Calculated properties

Q: What does a fit to the RPA's screening (on r2SCAN's bands) give for triclinic Mg5Al6O14 (P-1, #2)?
A: The inverse range of the screening is 1.46 Å⁻¹.

Task: estimate the r2SCANh result for InPa3N6 (Cmc21).
Answer: volume 14.4 Å³ per atom

Task: estimate the the Boltzmann equation for a metal (on r2SCAN's electron-phonon coupling, with PBEsol's spin-orbit correction) result for tetragonal Th2BiTe (P4/mmm, #123) (spin-orbit: if heavy).
Answer: phonon-limited resistivity at 300 K 45.36 μΩ cm, phonon-limited resistivity at 300 K along the best direction in r2SCAN, with any correction for spin-orbit coupling 44.60 μΩ cm, ratio of the highest to the lowest resistivity by direction in r2SCAN, with any correction for spin-orbit coupling 1.05, mean free path of electrons at 300 K in r2SCAN, with any correction for spin-orbit coupling 4.8 nm, Drude lifetime of the electrons at 300 K in r2SCAN, with any correction for spin-orbit coupling 8.1 fs and resistivity at 300 K of a square wire 8 nm wide in r2SCAN, with any correction for spin-orbit coupling 58.9 μΩ cm

Q: What does r2SCAN give for Gd2Mn2Ni5Cu3 (P2/m)?
A: The energy of formation is -0.26 eV per atom.

Q: What does r2SCAN give for monoclinic HfSnO4 (P21/c, #14)?
A: The lattice thermal conductivity along a at 300 K by the Boltzmann equation in r2SCAN is 11.15 W/(m K), the lattice thermal conductivity along b at 300 K by the Boltzmann equation in r2SCAN is 12.39 W/(m K), the lattice thermal conductivity along c at 300 K by the Boltzmann equation in r2SCAN is 9.40 W/(m K), the free path beyond which half of the heat is carried at 300 K by the Boltzmann equation in r2SCAN is 76.4 nm, the mean lattice thermal conductivity with one isotope of each element at 300 K by the Boltzmann equation in r2SCAN is 11.09 W/(m K) and the share of the heat-carrying phonons' scattering that is by four-phonon collisions at 300 K by the Boltzmann equation in r2SCAN is 2.7 %.

Task: estimate the r2SCAN+rVV10 result for cubic Nd2CdTe4 (Fd-3m, #227) (remark: 4f moments left out).
Answer: net moment 0.00 μB per atom

Q: What does r2SCAN give for HfTa3O6 (R-3) (temperature: 300)?
A: The lattice thermal conductivity along c at 300 K by the Boltzmann equation in r2SCAN is 14.34 W/(m K).

Task: estimate the r2SCAN result for SrGaO3 (Pm-3m).
Answer: volume 11.9 Å³ per atom